The (0001) facet of SnMn3 in P63/mmc (6.4 Å film) was studied in PBE, where its E_vac − E_F equals 4.42 eV.

The (110) facet of white tin (Sn) (10.3 Å film) was studied in PBE, where its E_vac − E_F equals 4.18 eV. Experimentally, Sn (β, tetragonal, I41/amd) has a work function of 4.38 eV (photoelectric).

The (001) facet of TiGeSi in C2/c (4.4 Å film) was studied in PBE, where its E_vac − E_F equals 3.86 eV.

The (010) facet of ZrHf4C2N3 in Imm2 (9.2 Å film) was studied in PBE, where its E_vac − E_F equals 2.61 eV.

Within PBE, the (100) facet of NiCoSi4 in C2/m (6.2 Å film) is found to have an E_vac − E_F of 4.99 eV.

A two-dimensional crystal of SbVN2Cl2 in R3m (1 layer) was studied in PBE+D3(BJ) (remark: doubtful), where its E_vac − E_F equals 5.80 eV.

Within WC, the (001) facet of orthorhombic NiSi in Pnma (11.2 Å film) is found to have an E_vac − E_F of 4.32 eV. When NiSi (Pnma) is measured, the work function is 4.84 eV.

The (100) surface of Sc5InN6 in C2/m (4.8 Å film) was studied in TPSS, where its E_vac − E_F equals 3.31 eV.

Within PBE, the (0001) facet of In3Pd2 in P-3m1 (16.9 Å film) is found to have an E_vac − E_F of 4.06 eV.

Within rev-vdW-DF2, the (11-20) facet of CoPtO2 in R-3m (7.1 Å film) is found to have an E_vac − E_F of 4.83 eV.

The (11-20) surface of AgCd in P-6m2 (7.5 Å film) was studied in PBE, where its E_vac − E_F equals 4.06 eV.

Within PBEsol, the (100) surface of Ni2Cu5 in C2/m (8.2 Å film) is found to have an E_vac − E_F of 4.68 eV.